Calculations on the complex formed by La incorporated on the Hf sublattice and S incorporated on the O sublattice in m-HfO2 (charge 0, spin 1/2, on the O site with 3 Hf at a mean 2.08 Å, about C1 symmetry, nucleus: Hf with 6 O at 2.05 to 2.20 Å and 1 S at 2.49 Å, 2.49 Å from the atom with the most spin) with r2SCAN on HSE06 geometries (remark: this charge is never the stable one; the isotropic part lacks core polarization) yield an isotropic hyperfine coupling constant of ¹⁷⁷Hf of -14.8 MHz and a dipolar ¹⁷⁷Hf hyperfine coupling constant T (A∥ = a_iso + 2T) of -0.74 MHz.
With r2SCAN on HSE06 geometries, we obtain for the complex formed by Hf incorporated on the Al sublattice and interstitial O in corundum (Al2O3) (charge +2, spin 1/2, about C1 symmetry, nucleus: Hf with 7 O at 1.98 to 2.45 Å, part of the defect, 2.45 Å from the atom with the most spin) (remark: the isotropic part lacks core polarization) an isotropic hyperfine coupling constant of ¹⁷⁷Hf of -3.46 MHz and a dipolar ¹⁷⁷Hf hyperfine coupling constant T (A∥ = a_iso + 2T) of -0.35 MHz.